Computed values

When an O atom (bonded to 1 In, 1 Ga and 1 Zn at 1.81 to 2.06 Å) in amorphous 1:1:4 indium-gallium-zinc oxide (melt-quench model no. 5, without defects) is calculated with HSE06 on r²SCAN geometries (remark: such values missed their lab check; a learned potential made the glass), the ¹⁷O QCC (C_Q) is 5.11 MHz. We ran LAK on r²SCAN geometries on an O atom (bonded to 2 In, 1 Ga and 1 Zn; 3.44 Å from the defect) at interstitial H (charge -1; as H on metal; nearest metals In at 1.8 Å, Ga at 1.9 Å, Ga at 2.3 Å, In at 2.6 Å and Ga at 3.7 Å) in amorphous 3:2:1 indium-gallium-zinc oxide (remark: such values missed their lab check; a learned potential made the glass; usually not the lowest form at this charge; includes a lasting rearrangement of the glass; the sign means little, as η is near 1) and found that its ¹⁷O QCC (C_Q) is -3.20 MHz. We ran HSE06 on r²SCAN geometries on an O atom (bonded to 2 Ga and 1 Zn; 2.74 Å from the defect) at an O vacancy holding one H (charge -1; as H on metal; the missing O was bonded to 3 In; nearest metals In at 1.8 Å, In at 2.3 Å, In at 2.5 Å, Zn at 2.9 Å and Ga at 3.0 Å) in amorphous In-Ga-Zn oxide (In:Ga:Zn = 2:3:1) (remark: such values missed their lab check; a learned potential made the glass; metals trap two of the electrons, and in HSE06 such forms are almost never as stable as charge +1) and found that its ¹⁷O QCC (C_Q) is 4.79 MHz. We ran HSE06 on r²SCAN geometries on an O atom (bonded to 1 Ga and 2 Zn at 1.90 to 1.91 Å) in amorphous oxide of Ga and Zn in the atomic ratio 1:1 (melt-quench model no. 8, without defects) (remark: such values missed their lab check; a learned potential made the glass) and found that its ¹⁷O QCC (C_Q) is 4.52 MHz.